{"formula": "barium tin fluoride (BaSnF₆)", "sg": "R-3m, no. 166", "xc": "HSE", "remark": "doubtful: it includes the strain energy of another functional's geometry", "formation energy [eV atom⁻¹]": -3.21}
{"formula": "Ba₄Mg₂BiAsSb₂", "sg": "Pm, no. 6", "xc": "HSE", "formation energy [eV atom⁻¹]": -1.05}
{"formula": "ordered ScGa₀.₅Al₁.₅", "sg": "R-3m, no. 166", "xc": "HSE", "remark": "doubtful: it includes the strain energy of another functional's geometry", "formation energy [eV atom⁻¹]": -0.56}
{"formula": "tantalum silicide (Ta₂Si)", "sg": "I4/mcm, no. 140", "xc": "r²SCAN", "formation energy [eV atom⁻¹]": -0.61, "measured": "formation enthalpy = -30.7 kcal/mol (tetragonal)"}
{"formula": "In₂Ga₄P₃As₃", "sg": "P3m1, no. 156", "xc": "HSE", "remark": "doubtful: it includes the strain energy of another functional's geometry", "formation energy [eV atom⁻¹]": -0.40}
{"formula": "Zr-Fe-Ni compound Zr₄FeNi", "sg": "P4/mmm, no. 123", "xc": "r²SCAN", "formation energy [eV atom⁻¹]": -0.11}
{"formula": "InGaN2", "sg": "R3m", "xc": "r2SCAN+SOC", "remark": "doubtful: it includes the strain energy of another functional's geometry", "formation energy [eV atom⁻¹]": -0.28}
{"formula": "BAl4Sb3As2", "sg": "R3m", "xc": "r2SCAN+SOC", "remark": "doubtful: it includes the strain energy of another functional's geometry", "formation energy [eV atom⁻¹]": -0.07}
{"formula": "K4SnGeSe2Te2", "sg": "Pm", "xc": "LDA", "formation energy [eV atom⁻¹]": -0.80}
{"formula": "ordered Ta₁.₅Nb₀.₅Ni", "sg": "Fmm2, no. 42", "xc": "r²SCAN", "formation energy [eV atom⁻¹]": -0.23}
{"formula": "W-Fe compound W₅Fe", "sg": "P4/mmm, no. 123", "xc": "TM", "formation energy [eV atom⁻¹]": 0.09}
{"formula": "Sc-Cd-Ga compound Sc₂CdGa₃", "sg": "P3m1, no. 156", "xc": "r²SCAN", "formation energy [eV atom⁻¹]": -0.54}
{"formula": "tungsten selenide (WSe₄)", "sg": "P4/mcc, no. 124", "xc": "HSE", "formation energy [eV atom⁻¹]": -0.13}
{"formula": "Mg₃HgS₃Se", "sg": "Cm, no. 8", "xc": "vdW-DF3-opt1", "formation energy [eV atom⁻¹]": -1.18}
{"formula": "Zr₃SeS₂", "sg": "R32, no. 155", "xc": "r²SCAN", "formation energy [eV atom⁻¹]": -1.76}
{"formula": "GaB3As3P", "sg": "P3m1", "xc": "PET-OMAD-S (machine-learned potential)", "formation energy [eV atom⁻¹]": -0.01}
{"formula": "Ta-Rh-Cu compound TaRhCu₂", "sg": "I-4m2, no. 119", "xc": "r²SCAN", "formation energy [eV atom⁻¹]": -0.20}
{"formula": "lithium silver molybdenum oxide (LiAgMoO₄)", "sg": "I-4, no. 82", "xc": "r²SCAN", "formation energy [eV atom⁻¹]": -1.78}
{"formula": "Ba-Ag-Sn compound BaAg₂Sn", "sg": "R-3m, no. 166", "xc": "rev-vdW-DF2", "formation energy [eV atom⁻¹]": -0.30}
{"formula": "V-Au compound VAu", "sg": "P4/nmm, no. 129", "xc": "r²SCAN", "formation energy [eV atom⁻¹]": -0.06}
{"formula": "V-Mo compound VMo", "sg": "Pm-3m, no. 221", "case": "1/1 superlattice", "xc": "GGA-PBEsol", "formation energy [eV atom⁻¹]": -0.13}
{"formula": "AgGaSTe", "sg": "I212121", "xc": "r2SCAN+D3(BJ)-ATM", "formation energy [eV atom⁻¹]": -0.47}
{"formula": "Cu-Al compound Cu₇Al", "sg": "Fm-3m, no. 225", "xc": "HSE", "remark": "doubtful: it includes the strain energy of another functional's geometry", "formation energy [eV atom⁻¹]": -0.09}
{"formula": "Rb-Li-Bi compound RbLi₂Bi", "sg": "Pmmn, no. 59", "xc": "WC", "formation energy [eV atom⁻¹]": -0.54}